Calculated properties

| Formula | Symmetry | Theory | Result |
|---|---|---|---|
| KAuSn3 | I4mm | DFT-r2SCAN | density of states at the Fermi level 0.40 per eV per atom |
| TiTaSi2As2 | P4mm | DFT-r2SCAN | Ti 3d PDOS per atom integrated over occupied states 3.1; titanium 3d band centre (filled states only, Fermi level at zero) -2.01 eV; Ta 5d PDOS per atom integrated over occupied states 4.2; tantalum 5d band centre (filled states only, Fermi level at zero) -3.03 eV; Si 3p PDOS per atom integrated over occupied states 2.8; As 4s PDOS per atom integrated over occupied states 1.6 |
| TaVPd | P4/nmm | DFT-r2SCAN | density of states at the Fermi level 0.87 per eV per atom |
| La4Ru2Ag | Cc | DFT-r2SCAN | computed bandgap 0.00 eV |